* InGaB6Sb8 in Amm2: PBE+D3(BJ) (remark: doubtful: it includes the strain energy of another functional's geometry) mixing enthalpy with respect to Pmm2 InB3Sb4 and Pmm2 GaB3Sb4 8.319 meV atom⁻¹